Calculated properties

At the rev-vdW-DF2 level, the band of the antisymmetric C-H stretch of CH3 bonded to Si (6 modes per cell) at the reacting site before the step O-SiMe3* + GaMe3 → O-GaMe2* + SiMe4 (earlier: SiMe3(NMe2) binds at O-H and loses NMe2 as HNMe2) on α-cristobalite SiO2(101) surface with 4.9 single silanol groups per nm² (cell area 1.6 nm²) (remark: not checked against measurements) shows a per-cell infrared absorption intensity for light polarized normal to the surface of 14 km/mol.